crystal; system; theory; remark; result
glassy Hf2Si2O5N2; one triplet O2 molecule, at one cell's bottleneck, in a ring of 6 Si, 4 N and 2 O atoms, centred 2.14 Å from the nearest atom of the undisturbed glass, closest contact O to O 2.30 Å, at the transition state; r²SCAN+rVV10; "a learned potential made the glass; the search can miss sites where the gas takes an electron or reacts; for the intact gas, which may also react with the glass"; "overall charge on the molecule by Bader partitioning -0.14 e; fraction of the free-molecule spin retained on the molecule 0.93; molecular bond length 1.228 Å; max. glass-atom displacement 0.28 Å; strain energy stored in the glass 0.47 eV"
amorphous Al3O3N; one N2 molecule, at one cell's bottleneck, in a ring of 5 Al, 1 N and 4 O atoms, centred 0.92 Å from the nearest atom of the undisturbed glass, closest contact N to O 2.19 Å, at the transition state; r²SCAN+rVV10; "a learned potential made the glass; bonds of the glass change; for the intact gas, which may also react with the glass; the gas is partly an ion, which semilocal DFT favours; one of the path's saddles is unconfirmed, so the barrier may be too low"; "overall charge on the molecule by Bader partitioning -0.32 e; molecular bond length 1.132 Å; max. glass-atom displacement 1.93 Å; strain energy stored in the glass 1.66 eV; strain energy remaining after removal of the gas 0.59 eV"
amorphous SiOₓ with x = 1.5 (modelled as Si44O66); one triplet O2 molecule, at one cell's lowest site, centred 2.99 Å from the nearest atom of the undisturbed glass, closest contact O to O 2.99 Å, at rest; r²SCAN+rVV10; "the glass is a bond-switching model; the search can miss sites where the gas takes an electron or reacts"; "overall charge on the molecule by Bader partitioning -0.02 e; fraction of the free-molecule spin retained on the molecule 0.99; molecular bond length 1.224 Å; max. glass-atom displacement 0.04 Å; strain energy stored in the glass 0.00 eV"
glassy As2Se3; one CH4 molecule, energetically preferred site in one glass model, centered 2.97 Å from the nearest atom of the unperturbed network, closest approach H–Se at 2.78 Å, guest at rest; r²SCAN+rVV10; a learned potential made the glass; "overall charge on the molecule by Bader partitioning -0.06 e; maximum bond length in the molecule 1.094 Å; max. glass-atom displacement 0.68 Å; strain energy stored in the glass 0.10 eV"
amorphous SiOₓ with x = 1.75 (modelled as Si40O70); one N2 molecule, at one cell's lowest site, centred 3.17 Å from the nearest atom of the undisturbed glass, closest contact N to O 3.17 Å, at rest; r²SCAN+rVV10; the glass is a bond-switching model; "overall charge on the molecule by Bader partitioning -0.01 e; molecular bond length 1.112 Å; max. glass-atom displacement 0.03 Å; strain energy stored in the glass 0.00 eV"
glassy TiO2; one triplet O2 molecule, at one cell's bottleneck, in a ring of 5 Ti and 5 O atoms, centred 1.63 Å from the nearest atom of the undisturbed glass, closest contact O to O 2.26 Å, at the transition state; r²SCAN+rVV10; "a learned potential made the glass; bonds of the glass change; the search can miss sites where the gas takes an electron or reacts"; "overall charge on the molecule by Bader partitioning -0.18 e; fraction of the free-molecule spin retained on the molecule 0.89; molecular bond length 1.256 Å; max. glass-atom displacement 0.77 Å; strain energy stored in the glass 1.31 eV"
glassy ZnSnO3; one H2 molecule, transition state at a single cell's bottleneck: centre to nearest atom of the empty glass 1.52 Å, shortest guest–glass separation H···O 1.85 Å; r²SCAN+rVV10; "a learned potential made the glass; bonds of the glass change; for the intact gas, which may also react with the glass; one of the path's saddles is unconfirmed, so the barrier may be too low; a lower path may be missing"; "overall charge on the molecule by Bader partitioning -0.02 e; molecular bond length 0.751 Å; max. glass-atom displacement 1.47 Å; strain energy stored in the glass 0.72 eV; strain energy remaining after removal of the gas 0.22 eV"
glassy GeSe2; one H2O molecule, energetically preferred site in one glass model, centered 2.52 Å from the nearest atom of the unperturbed network, closest approach O–Ge at 1.98 Å, guest at rest; r²SCAN+rVV10; "a learned potential made the glass; bonds of the glass change"; "overall charge on the molecule by Bader partitioning -0.03 e; maximum bond length in the molecule 1.010 Å; max. glass-atom displacement 1.01 Å; strain energy stored in the glass 0.76 eV"
glassy GeS2; one H2O molecule, energetically preferred site in one glass model, centered 2.41 Å from the nearest atom of the unperturbed network, closest approach H–S at 2.14 Å, guest at rest; r²SCAN+rVV10; "a learned potential made the glass; bonds of the glass change"; "overall charge on the molecule by Bader partitioning -0.01 e; maximum bond length in the molecule 0.994 Å; max. glass-atom displacement 0.72 Å; strain energy stored in the glass 0.55 eV"
a-SiOCN (11 at.% H, Si40O40N18C10H14 supercell); one NO molecule, at one cell's bottleneck, in a ring of 8 Si, 2 C, 1 N and 5 O atoms, centred 1.96 Å from the nearest atom of the undisturbed glass, closest contact N to H 2.33 Å, at the transition state; r²SCAN+rVV10; "the glass is a bond-switching model; the search can miss sites where the gas takes an electron or reacts"; "overall charge on the molecule by Bader partitioning -0.07 e; fraction of the free-molecule spin retained on the molecule 0.96; molecular bond length 1.170 Å; max. glass-atom displacement 1.41 Å; strain energy stored in the glass 0.43 eV"
amorphous Ta3N5; one H2 molecule, at one cell's bottleneck, in a ring of 4 Ta and 4 N atoms, centred 1.9 Å from the nearest atom of the undisturbed glass, closest contact H to N 1.90 Å, at the transition state; r²SCAN+rVV10; "a learned potential made the glass; bonds of the glass change; for the intact gas, which may also react with the glass"; "overall charge on the molecule by Bader partitioning -0.03 e; molecular bond length 0.775 Å; max. glass-atom displacement 0.40 Å; strain energy stored in the glass 0.48 eV"